## monoclinic O2Zr, Nb_Zr–V_O pair, charge -1, spin 1, on the O site with 4 Zr at a mean 2.21 Å, about C1 symmetry, nucleus: O with 2 Zr at 2.01 to 2.09 Å and 1 Nb at 2.14 Å, 2.14 Å from the atom with the most spin
HSE06 hybrid DFT results
smallest-magnitude principal value of the ¹⁷O hyperfine tensor: -0.46 MHz
¹⁷O principal hyperfine coupling constant (middle by magnitude): 2.83 MHz
¹⁷O HFC principal value A_ii (greatest in magnitude): 5.35 MHz
core-polarization contribution to the ¹⁷O isotropic hyperfine coupling constant: 1.15 MHz

## bixbyite In2O3 (Ia-3, No. 206), P_O, charge +2, spin 1/2, about C1 symmetry, nucleus: O with 4 In at 2.13 to 2.25 Å, 2.95 Å from the atom with the most spin
HSE06 hybrid DFT results
remark: this charge is never the stable one
smallest-magnitude principal value of the ¹⁷O hyperfine tensor: -5.48 MHz
¹⁷O principal hyperfine coupling constant (middle by magnitude): -5.76 MHz
¹⁷O HFC principal value A_ii (greatest in magnitude): -29.5 MHz
core-polarization contribution to the ¹⁷O isotropic hyperfine coupling constant: 6.50 MHz

## alpha-Al2O3, Ga_Al–O_i pair, charge +1, spin 1/2, about C1 symmetry, nucleus: O with 1 O at 1.32 Å and 2 Al at 1.88 to 2.03 Å, 1.32 Å from the atom with the most spin
HSE06 hybrid DFT results
smallest-magnitude principal value of the ¹⁷O hyperfine tensor: 25.1 MHz
¹⁷O principal hyperfine coupling constant (middle by magnitude): 28.2 MHz
¹⁷O HFC principal value A_ii (greatest in magnitude): -131 MHz
core-polarization contribution to the ¹⁷O isotropic hyperfine coupling constant: 41.4 MHz

## rutile TiO2 (P42/mnm), Mg on Ti's site next to a vacancy of O, charge -1, spin 1/2, about C1 symmetry, nucleus: O with 2 Ti at 1.83 to 1.97 Å and 1 Mg at 1.97 Å, 1.97 Å from the atom with the most spin
HSE06 hybrid DFT results
smallest-magnitude principal value of the ¹⁷O hyperfine tensor: 1.77 MHz
¹⁷O principal hyperfine coupling constant (middle by magnitude): 2.80 MHz
¹⁷O HFC principal value A_ii (greatest in magnitude): 3.72 MHz
core-polarization contribution to the ¹⁷O isotropic hyperfine coupling constant: -1.53 MHz

## monoclinic HfO2 (P21/c, No. 14), Nb_Hf–Y_Hf pair, charge -1, spin 1/2, about C1 symmetry, nucleus: O with 1 Nb at 2.02 Å and 2 Hf at 2.07 to 2.12 Å, 2.02 Å from the atom with the most spin
HSE06 hybrid DFT results
smallest-magnitude principal value of the ¹⁷O hyperfine tensor: -3.94 MHz
¹⁷O principal hyperfine coupling constant (middle by magnitude): 6.26 MHz
¹⁷O HFC principal value A_ii (greatest in magnitude): 8.48 MHz
core-polarization contribution to the ¹⁷O isotropic hyperfine coupling constant: 1.02 MHz

## low quartz (O2Si), Ir_Si, charge -1, spin 1, about C2 symmetry, nucleus: O with 2 Si at 1.60 to 1.62 Å, 4.34 Å from the atom with the most spin, mean of 2 alike
HSE06 hybrid DFT results
smallest-magnitude principal value of the ¹⁷O hyperfine tensor: -0.77 MHz
¹⁷O principal hyperfine coupling constant (middle by magnitude): -0.89 MHz
¹⁷O HFC principal value A_ii (greatest in magnitude): -1.96 MHz
core-polarization contribution to the ¹⁷O isotropic hyperfine coupling constant: 0.20 MHz

## tetragonal O3SrTi, Rh_Ti, charge +1, spin 1, about C1 symmetry, nucleus: O with 1 Ti at 1.92 Å, 1 Rh at 1.99 Å and 2 Sr at 2.71 Å, 1.99 Å from the atom with the most spin
HSE06 hybrid DFT results
remark: some of the distortion may be the host's own
smallest-magnitude principal value of the ¹⁷O hyperfine tensor: 1.89 MHz
¹⁷O principal hyperfine coupling constant (middle by magnitude): 2.88 MHz
¹⁷O HFC principal value A_ii (greatest in magnitude): -5.08 MHz
core-polarization contribution to the ¹⁷O isotropic hyperfine coupling constant: 1.04 MHz

## quartz-type GeO2, Al_Ge–F_O pair, charge -1, spin 1/2, about C1 symmetry, nucleus: O with 2 Ge at 1.73 to 1.79 Å, 1.79 Å from the atom with the most spin, the lower in isotropic coupling's size of 2 such
HSE06 hybrid DFT results
remark: this charge is never the stable one
smallest-magnitude principal value of the ¹⁷O hyperfine tensor: -45.6 MHz
¹⁷O principal hyperfine coupling constant (middle by magnitude): -46.8 MHz
¹⁷O HFC principal value A_ii (greatest in magnitude): -91.3 MHz
core-polarization contribution to the ¹⁷O isotropic hyperfine coupling constant: 11.4 MHz

## zircon-type O4SiZr, N_O, charge +3, spin 1, about C1 symmetry, nucleus: O with 1 Si at 1.63 Å and 2 Zr at 2.17 to 2.23 Å, 2.95 Å from the atom with the most spin
HSE06 hybrid DFT results
remark: this charge is never the stable one; a lower, rearranged state exists
smallest-magnitude principal value of the ¹⁷O hyperfine tensor: -0.50 MHz
¹⁷O principal hyperfine coupling constant (middle by magnitude): -0.60 MHz
¹⁷O HFC principal value A_ii (greatest in magnitude): -4.78 MHz
core-polarization contribution to the ¹⁷O isotropic hyperfine coupling constant: 0.93 MHz

## β-Ga2O3, S_O–V_Ga pair, charge 0, spin 1/2, on the Ga site with 4 O at a mean 1.84 Å and the O site with 3 Ga at a mean 1.87 Å, about C1 symmetry, nucleus: O with 3 Ga at 1.83 to 1.99 Å, 3.14 Å from the atom with the most spin
HSE06 hybrid DFT results
remark: a lower, rearranged state exists
smallest-magnitude principal value of the ¹⁷O hyperfine tensor: -0.96 MHz
¹⁷O principal hyperfine coupling constant (middle by magnitude): -1.07 MHz
¹⁷O HFC principal value A_ii (greatest in magnitude): -12.4 MHz
core-polarization contribution to the ¹⁷O isotropic hyperfine coupling constant: 3.05 MHz

## HfZrO4 (Pc), Sr on Hf's site next to interstitial H, polar orthorhombic phase, Hf and Zr in alternate (001) planes, charge 0, spin 1/2, about C1 symmetry, nucleus: O with 1 O at 2.08 Å, 1 Hf at 2.09 Å, 1 Zr at 2.10 Å and 1 Sr at 2.32 Å, with the most spin
HSE06 hybrid DFT results
remark: this charge is never the stable one
smallest-magnitude principal value of the ¹⁷O hyperfine tensor: 39.6 MHz
¹⁷O principal hyperfine coupling constant (middle by magnitude): 40.6 MHz
¹⁷O HFC principal value A_ii (greatest in magnitude): -250 MHz
core-polarization contribution to the ¹⁷O isotropic hyperfine coupling constant: 83.0 MHz

## cubic Y2O3 (Ia-3), interstitial O next to interstitial O, charge +1, spin 1/2, about C1 symmetry, nucleus: O with 4 Y at 2.27 to 2.32 Å, 2.68 Å from the atom with the most spin
HSE06 hybrid DFT results
smallest-magnitude principal value of the ¹⁷O hyperfine tensor: 1.75 MHz
¹⁷O principal hyperfine coupling constant (middle by magnitude): 2.07 MHz
¹⁷O HFC principal value A_ii (greatest in magnitude): -12.7 MHz
core-polarization contribution to the ¹⁷O isotropic hyperfine coupling constant: 3.87 MHz

## MgO (Fm-3m, No. 225), Sc_Mg–V_Mg pair, charge 0, spin 1/2, about Cs symmetry, nucleus: O with 5 Mg at 2.14 to 2.22 Å, with the most spin
HSE06 hybrid DFT results
remark: HSE06, which gave the structure, may spread the hole too far
smallest-magnitude principal value of the ¹⁷O hyperfine tensor: 68.5 MHz
¹⁷O principal hyperfine coupling constant (middle by magnitude): 68.5 MHz
¹⁷O HFC principal value A_ii (greatest in magnitude): -278 MHz
core-polarization contribution to the ¹⁷O isotropic hyperfine coupling constant: 96.9 MHz

## HfO4Si (I41/amd, No. 141), Co_Hf, charge 0, spin 5/2, about Cs symmetry, nucleus: O with 1 Si at 1.66 Å and 1 Hf at 2.15 Å, 2.78 Å from the atom with the most spin
HSE06 hybrid DFT results
smallest-magnitude principal value of the ¹⁷O hyperfine tensor: 13.6 MHz
¹⁷O principal hyperfine coupling constant (middle by magnitude): 13.8 MHz
¹⁷O HFC principal value A_ii (greatest in magnitude): -56.7 MHz
core-polarization contribution to the ¹⁷O isotropic hyperfine coupling constant: 19.4 MHz

## B4 OZn, Ag_Zn–F_O pair, charge +1, spin 1/2, about Cs symmetry, nucleus: O with 3 Zn at 1.98 to 1.99 Å and 1 Ag at 2.14 Å, 2.14 Å from the atom with the most spin
HSE06 hybrid DFT results
smallest-magnitude principal value of the ¹⁷O hyperfine tensor: -15.5 MHz
¹⁷O principal hyperfine coupling constant (middle by magnitude): -15.6 MHz
¹⁷O HFC principal value A_ii (greatest in magnitude): -133 MHz
core-polarization contribution to the ¹⁷O isotropic hyperfine coupling constant: 33.6 MHz

## cassiterite (O2Sn), Cu_Sn, charge 0, spin 3/2, about C2v symmetry, nucleus: O with 1 Cu at 2.08 Å and 2 Sn at 2.22 Å, 2.08 Å from the atom with the most spin
HSE06 hybrid DFT results
remark: the ground state is unsure
smallest-magnitude principal value of the ¹⁷O hyperfine tensor: 4.06 MHz
¹⁷O principal hyperfine coupling constant (middle by magnitude): 16.7 MHz
¹⁷O HFC principal value A_ii (greatest in magnitude): -116 MHz
core-polarization contribution to the ¹⁷O isotropic hyperfine coupling constant: 41.6 MHz